## NiVO4 (space group C2/c)
r2SCAN results
magnetic moment: 0.00 μ_B/atom

## Sb₄Te₃Se₃ (space group Cm, no. 8)
HSE06+D3 results
enthalpy of formation: -0.20 eV per atom

## Fe₃Pd (space group Fm3̄m, no. 225), (111) surface
r2SCAN results
E_surf: 2.22 J m⁻²

## LiLaBi2 (space group P4/nmm), (111) surface
r2SCAN results
E_vac − E_F: 3.54 eV

## Fe₅Co₄Ge (space group C2/m, no. 12), (100) surface
r2SCAN results
meta-GGA (r2SCAN) adsorption energy for *H: -0.63 eV
meta-GGA (r2SCAN) adsorption energy for *S: -2.49 eV
E_ads(H) − E_ads(S) (r2SCAN): 1.87 eV

## Cu₂ZnSnTeSe₃ (space group P1, no. 1)
HSE06+D3 results
atomic volume: 23.6 Å^3/atom

## Gd₂WO₆ (space group P2₁2₁2₁, no. 19), boron at an interstitial site (Bᵢ)
r2SCAN results
binding energy for single-B insertion: -1.45 eV
effective volume of one added boron atom: 12.3 Å³
change in total magnetic moment of the cell on adding one B atom: 1 μB

## CaTe₃ (space group Cmcm, no. 63)
r2SCAN+rVV10 results
magnetic moment: 0.00 μ_B/atom